Q: What does DFT-PBE give for ZnAl2O4 spinel (space group Fd-3m)?
A: The unit-cell edge length a is 8.177 Å, the theoretical density is 4.454 g/cc, the mean nearest-neighbour (NN) spacing is 1.939 Å, the distance from oxygen to the closest atom in its first coordination shell is 1.933 Å and the largest O–ligand distance in the first coordination shell is 1.975 Å.
Experiment gives it a = 8.1 Å (H1_1 (spinel type), diffraction) and a density of 4.55 g/cm³ (gahnite, specific gravity of mineral).